{"compound": "Rb2NaIrF6", "space_group": "Fm-3m", "method": "DFT-HSE06", "calculated band gap [eV]": 4.51}
{"compound": "WAlO4", "space_group": "C2/m", "system": "strained +4.5% in shear between [100] and [010]", "method": "DFT-HSE06", "calculated band gap [eV]": 2.33}
{"compound": "Hf4ZnAlO2", "space_group": "P-6m2", "method": "DFT-HSE06", "calculated band gap [eV]": 0.00}
{"compound": "Na3ScCl6", "space_group": "R-3", "method": "DFT-HSE06", "calculated band gap [eV]": 5.75}